First-principles data

Compound; Symmetry; Case; Method; W–W distance for the most elongated W–W neighbor pair under 17.5% shear strain [angstrom]; W–W distance for the most elongated W–W neighbor pair under 21% shear strain [angstrom]; W–W distance for the most elongated W–W neighbor pair under 24.5% shear strain [angstrom]; W–W distance for the most elongated W–W neighbor pair under 28% shear strain [angstrom]
W; No. 229; shear plane (112), shear direction [111̄], remaining stresses zero; DFT (r2SCAN); 2.991; 3.046; 3.100; 3.156